| Compound | Symmetry | Case | Functional | Remark | Result |
|---|---|---|---|---|---|
| zinc blende Zn0.67Mg0.33O with uncompensated vacancies on 4.17% of the O sites | - | stress-free, one quasi-random Zn32Mg16O46 cell | r²SCAN+rVV10 | not checked against measurements | relative energy (wurtzite phase = 0) 29.3 meV per formula unit |
| bond-cleaving attack of F⁻ in water on the Ta–N bond of TaO(OH)2-NHTaO(OH)2 (a model cluster for an oxidized Ta nitride surface) | - | 3 further explicit waters, etchant at 1 mol/L, a path on which the metal first binds the new group | LC-ωPBE-D3(BJ)/SMD//B3LYP-D4 | this method missed its lab check; the change with temperature is unreliable; the metal has fewer neighbors than in many solids, so may react far more easily than its film; the metal may hold too few waters; ωB97M-V's barriers on metals are below measured ones; forms with a further bridge, which can be much lower, were left out | log10 of the reaction rate per bond in 1/s from the Eyring equation at 80 °C with 1 M etchant 6.4 |
| 3C-SiC | - | point defect Cu_Si, 3C polytype, charge 0, spin 3/2, about Td symmetry, nucleus: Si with 4 C at 1.88 to 1.89 Å, 5.34 Å from the atom with the most spin, mean of 12 alike | r²SCAN on HSE06 geometries | - | net spin within the atom's Voronoi cell -0.001 electrons |
| low quartz (SiO2) | - | nearest-neighbor Va_O–C_Si pair, net spin 0 μB at charge 0 and 1 μB at charge -1, in a metastable form at charge 0 | DFT-r2SCAN | it has rearranged away from the named sites; such values missed their lab check | spectral width of the emission at T = 0 K (h⁺ capture, initial q = -1) 0.66 eV |
| cerium-doped anatase TiO2 (I41/amd), 1.56% Ti-site substitution, 4.6×10²⁰ cm⁻³ | - | periodic array of neutral dopants, at the undoped r2SCAN lattice, no spin-orbit coupling | LAK on r²SCAN geometries | not checked against measurements | host-core-aligned shift of the valence band maximum (VBM) with doping -0.007 eV; retained spectral weight at the valence band maximum (VBM) 97 %; fraction of the valence band edge state on cerium 0.7 %; energy shift of the bottom of the conduction band on doping, with the cores of the host atoms lined up 0.017 eV; Bloch spectral weight of the CB edge 97 %; cerium character of the conduction band edge 0.1 % |
| zinc-blende InP | F-43m, cubic | nearest-neighbor P_In–N_P pair, charge +1, spin 1/2, about C3v symmetry, nucleus: P with 1 P at 2.26 Å and 3 In at 2.61 to 2.65 Å, 4.57 Å from the atom with the most spin, mean of 3 alike | PBEsol on HSE06 geometries | this charge is never the stable one | net spin within the atom's Voronoi cell 0.022 electrons |
| a-In-Ga-O (cation ratio In:Ga = 1:5) | - | O atom (bonded to 1 In and 2 Ga; 3.67 Å from the defect) at an O vacancy holding two H (charge +2; as one H on metal and a hydroxyl; the missing O was bonded to 3 Ga; nearest metals Ga at 1.9 Å, Ga at 2.2 Å, Ga at 2.3 Å, In at 3.5 Å and Ga at 3.7 Å) | DFT-r2SCAN | not checked against measurements; a learned potential made the glass; without the cell's charged background, about 0.2 eV higher per unit of positive charge; with the core hole its sign may differ | O 1s binding energy shift in the initial-state approximation, relative to the O mean in the pristine film -0.02 eV; initial-state contribution to the O 1s binding energy shift, referenced to the same atom with no defect present 0.03 eV |
| V_N–H complex near the Al2SiO5/GaN(0001) interface | - | 0.8 Å into the GaN from interface 2, the N face, (000-1), of GaN against Al2SiO5 | DFT-HSE06 | one site in one model; shallow levels aren't counted; the passivant doesn't stay bonded at the defect; includes a wider rearrangement of the stack; its depth differs with its charge | stable defect charge at EF − EV = 0, with EV that of GaN 4 e; stable defect charge state at EF = EC of GaN 0.00 e |